{"formula": "the gas-phase reaction AlH2(EtCp) → AlH(EtCp) + H", "xc": "a collision-limit estimate on ωB97M(2)//PBE0-D3(BJ) with Lindemann falloff", "remark": "not checked against measurements", "upper-limit log10 k (k in s⁻¹) at 300 °C with 100 Pa of N2 as bath gas": -14.1}
{"formula": "w-aluminium nitride", "case": "molybdenum atom occupying an aluminum lattice site, defect charge +3, concentration 1e20 cm⁻³, carrier-phonon scattering not included", "xc": "PBEsol (partly with r²SCAN force constants) + T-matrix and Boltzmann transport", "remark": "the same calculation in r2SCAN missed its lab check on dopants that give free carriers; the defect's scattering is probably a little low; from a small supercell, whose images affect the defect strongly", "mode-averaged phonon-defect scattering rate at ν = 2 THz [ns⁻¹]": 1.9, "mode-averaged phonon-defect scattering rate at ν = 3 THz [ns⁻¹]": 15, "mode-averaged phonon-defect scattering rate at ν = 4 THz [ns⁻¹]": 110, "mode-averaged phonon-defect scattering rate at ν = 6 THz [ns⁻¹]": 170, "mode-averaged phonon-defect scattering rate at ν = 8 THz [ns⁻¹]": 160, "mode-averaged phonon-defect scattering rate at ν = 12 THz [ns⁻¹]": 200}
{"formula": "aqueous cleavage of the Si-N bond of Si(NH2)3-NHSiH3 (a cluster model of silicon nitride) by water (helped by NH4⁺)", "case": "3 extra explicit H2O, [etchant] = 1 M, associative pathway", "xc": "LC-ωPBE-D3(BJ)/SMD//B3LYP-D4", "remark": "this method missed its lab check", "relative Gibbs energy of TS4 (hydrogen transfer, 25 °C, separated reactants taken as zero) [kJ mol⁻¹]": 11.5, "ΔG of adduct intermediate IM4 with respect to the separate reactants at 25 °C [kJ mol⁻¹]": 4.9, "Gibbs free energy of TS5 (H transfer) relative to the separated reactants at 25 °C [kJ mol⁻¹]": 13.8, "Gibbs free energy of the fifth intermediate (adduct) relative to the separated reactants at 25 °C [kJ mol⁻¹]": 2.7, "Gibbs energy of the sixth activated complex (Si-N cleavage) minus the summed Gibbs energies of the isolated reactants at 25 °C [kJ mol⁻¹]": 8.8, "G(product complex) − G(separated reactants) at 25 °C [kJ mol⁻¹]": -71.5}
{"formula": "bare Al(111) slab", "case": "surface Al atom (bonded to H and 6 Al; 0.4 Å above the adsorbate-free surface's top heavy atom) beside reacted HCl (split into Cl (on Al) and H (on Al)), coverage 0.91 × 10¹⁴ cm⁻²", "xc": "r²SCAN+rVV10", "remark": "other products may be lower", "r(Al-H) [Å]": 1.61, "shortest Al-Al bond distance [Å]": 2.85, "length of the longest aluminum–aluminum bond [Å]": 2.86}
{"formula": "α-cristobalite SiO2(101) surface with a single-silanol density of 4.9 nm⁻²", "case": "reaction O-MoCl4* + iPrOH → O-MoCl3(OiPr)* + HCl (co-reactant's ligand exchange; following O-H* + MoCl5 → O-MoCl4* + HCl; the grafted Mo is bonded to one O of the surface), lateral cell area of 1.63 nm²", "xc": "HSE06-D3(BJ)//r²SCAN+rVV10 with a CCSD(T) cluster correction", "remark": "r2SCAN+rVV10 missed its lab check on barriers", "energy barrier measured from the adsorbed state [eV]": 0.93, "TS energy vs. separated reactants [eV]": -0.27, "reverse barrier from the adsorbed products [eV]": 0.08, "overall kinetic barrier for reaction and desorption (largest cumulative climb between any state and a later one) [eV]": 1.15}
{"formula": "hexagonal tantalum(III) nitride (TaN)", "sg": "P-6m2", "case": "diffusion of interstitial carbon, at the energy minimum C displaces one N atom and sits on its lattice site", "xc": "r²SCAN+rVV10 on rescaled r²SCAN geometries", "remark": "not checked against measurements; a lower path may have been missed", "diffusion barrier in the (001) plane without zero-point correction [eV]": 2.68, "E_m in the (001) plane (incl. r2SCAN ZPE) [eV]": 2.61}
{"formula": "Mg atom at the Cu/Ta2N coincidence interface with Cu(111) parallel to Ta-terminated trigonal Ta2N(0001)", "case": "substitution at the most open Cu site, coverage one solute per 0.72 nm², 13 and 9 surface cells matched, relative rotation 13.9°, Ta2N strained -1.2% and -1.2%", "xc": "DFT-r2SCAN", "remark": "not checked against measurements; an idealized interface, with no sites tried inside the Ta2N", "solute binding energy relative to a substitutional site in bulk Cu, negative if bound [eV]": 0.17}
{"formula": "homogeneous gas reaction in which WCl6 and Al(CH3)3 swap ligands to yield W(CH3)Cl5 and Al(CH3)2Cl", "xc": "PBE0-D3(BJ)//ωB97X-D3(BJ)", "remark": "not checked against measurements", "activation enthalpy at 298 K relative to the separated reactants on the singlet surface [kJ mol⁻¹]": 55.0}